First-principles data

Within r2SCAN meta-GGA, B₈O (space group Cm, monoclinic) is found to have a highest thickness-shear piezoelectric coupling K² of 0.3 %, a largest effective e_31 of a substrate-clamped film of 0.20 C m⁻² and a maximum harvesting FOM (e_31,f)²/(ε_0ε_r) of 0.61 GPa. Ag3VS4 (space group P-43m) was studied in r2SCAN+rVV10 and r2SCAN, where its highest thickness-shear piezoelectric coupling K² equals 1.4 %, its largest effective e_31 of a substrate-clamped film equals 0.11 C m⁻² and its maximum harvesting FOM (e_31,f)²/(ε_0ε_r) equals 0.22 GPa. V2Te2O9 (space group Fdd2) was studied in r2SCAN meta-GGA, where its highest thickness-shear piezoelectric coupling K² equals 4.0 %. CdMgSe₂ (space group P3m1, trigonal) was studied in r2SCAN+rVV10 and r2SCAN, where its highest thickness-shear piezoelectric coupling K² equals 4.5 %, its largest effective e_31 of a substrate-clamped film equals 0.37 C m⁻² and its maximum harvesting FOM (e_31,f)²/(ε_0ε_r) equals 1.9 GPa. SrCoRhO6 (space group P1) was studied in r2SCAN+U and HSE06, where its highest thickness-shear piezoelectric coupling K² equals 1.1 %, its largest effective e_31 of a substrate-clamped film equals 0.59 C m⁻² and its maximum harvesting FOM (e_31,f)²/(ε_0ε_r) equals 1.9 GPa. Within r2SCAN meta-GGA, TaNbO5 (space group Cc) is found to have a highest thickness-shear piezoelectric coupling K² of 37.1 %, a largest effective e_31 of a substrate-clamped film of 4.90 C m⁻² and a maximum harvesting FOM (e_31,f)²/(ε_0ε_r) of 85.1 GPa. zinc-blende GaAs (space group F4̄3m, cubic) was studied in r2SCAN meta-GGA, where its highest thickness-shear piezoelectric coupling K² equals 0.8 %, its largest effective e_31 of a substrate-clamped film equals 0.24 C m⁻² and its maximum harvesting FOM (e_31,f)²/(ε_0ε_r) equals 0.5 GPa. Within r2SCAN meta-GGA, MgV2O6 (space group Amm2) is found to have a highest thickness-shear piezoelectric coupling K² of 6.3 %, a largest effective e_31 of a substrate-clamped film of 0.36 C m⁻² and a maximum harvesting FOM (e_31,f)²/(ε_0ε_r) of 3.3 GPa.